Compound; System; Method; Remark; Relative energy of the transition state (zero: separated neutral site and HCl gas molecule) [eV]
a regular Si-N bond near the interface of nitrided SiO2 on the polar faces of 4H-SiC; 0.3 Å into the amorphous SiO2 from interface 1, the Si face, (0001), of 4H-SiC against nitrided SiO2, total charge 0, reaction: among the atoms of Si-N + HCl, a step that breaks Si-C and Cl-H and forms Si-Cl, Si-C and N-H; HSE06; "one path at one site in one model; a more direct path may be much lower; more than one step, with one saddle converged; not checked against measurements"; 2.40